DFT results

## monoclinic ordered Zr₀.₅Ti₀.₅Te₂ in P2/m
r2SCAN+rVV10 results
remark: doubtful
DOS near E_F (about ±0.2 eV): 0.306 states/eV per atom